Calculated properties

zinc-blende ZnSe [#216] | PBEsol | directionally averaged lattice thermal conductivity κ_L at 300 K 20.12 W/(m K) | mean κ_lat of the monoisotopic crystal at T = 300 K 21.18 W/(m K) [observed: thermal conductivity 18 W/(m K) (polycrystal, CVD)]
zinc-blende BP [F-43m] | PBEsol | directionally averaged lattice thermal conductivity κ_L at 300 K 504.7 W/(m K) | mean κ_lat of the monoisotopic crystal at T = 300 K 564.8 W/(m K) [observed: thermal conductivity 4.6 W/(cm K), or 460 W/(m K) (zincblende)]
ScCuS₂ [#156] | PET-MAD-S 1.6 (machine-learned potential) | directionally averaged lattice thermal conductivity κ_L at 300 K 4.395 W/(m K) | κ_lat ⊥ c at 300 K 4.776 W/(m K) | c-axis κ_lat at 300 K 3.632 W/(m K) | mean κ_lat of the monoisotopic crystal at T = 300 K 4.416 W/(m K)
ZrPdSn [F-43m] | PET-MAD-S 1.6+D3(BJ) (machine-learned potential) | directionally averaged lattice thermal conductivity κ_L at 300 K 17.58 W/(m K) | mean κ_lat of the monoisotopic crystal at T = 300 K 18.72 W/(m K)
2H-GeC, under biaxial strain of +2% in the (0001) plane | PET-OMAD-S+D3(BJ) (machine-learned potential) | directionally averaged lattice thermal conductivity κ_L at 300 K 208.4 W/(m K) | κ_lat ⊥ c at 300 K 210.2 W/(m K) | c-axis κ_lat at 300 K 204.9 W/(m K) | mean κ_lat of the monoisotopic crystal at T = 300 K 741.2 W/(m K)
antifluorite K2Se [Fm-3m], at 2 GPa | PET-OMAD-S+D3(BJ) (machine-learned potential) | directionally averaged lattice thermal conductivity κ_L at 300 K 4.926 W/(m K) | mean κ_lat of the monoisotopic crystal at T = 300 K 4.990 W/(m K)
zinc-blende AlP [F-43m], +1% uniaxial strain along [111] | PET-OMAD-S (machine-learned potential) | directionally averaged lattice thermal conductivity κ_L at 300 K 85.01 W/(m K) | κ_lat ⊥ c at 300 K 86.20 W/(m K) | c-axis κ_lat at 300 K 82.63 W/(m K) | mean κ_lat of the monoisotopic crystal at T = 300 K 85.01 W/(m K) [observed: unstrained AlP (sphalerite, F-43m): thermal conductivity 92 W/(m K) (300 K); unstrained AlP (zincblende, F-43m): thermal conductivity 90 W/(m K) (298 K)]
Ga₂AlP₃ [#119] | PET-OMat-S (machine-learned potential) | directionally averaged lattice thermal conductivity κ_L at 300 K 41.14 W/(m K) | κ_lat ⊥ c at 300 K 44.89 W/(m K) | mean κ_lat of the monoisotopic crystal at T = 300 K 42.29 W/(m K)